Simulation summary

crystal  symmetry  case  method  remark  log10 of the solubility in B atoms per host atom (100 °C)  log10 of the solubility in B atoms per host atom (400 °C)  log10 of the solubility in B atoms per host atom (800 °C)
Ni<sub>2</sub>Si  Pnma, No. 62  interstitial B, in equilibrium with B<sub>2</sub>H<sub>6</sub> and H<sub>2</sub> at 1 bar each, compound phases excluded  RPBE on rescaled r²SCAN geometries  not checked against measurements  -21.1  -9.5  -3.9